First-principles data

| compound | symmetry | functional | saturation magnetic polarisation Js [T] | P(EF) [%] |
|---|---|---|---|---|
| Li₃MnPdO₆ | C2, monoclinic | r²SCAN | 0.22 | 99 |
| Fe₂Pd₈Pt | Immm, orthorhombic | r²SCAN | 0.68 | -44 |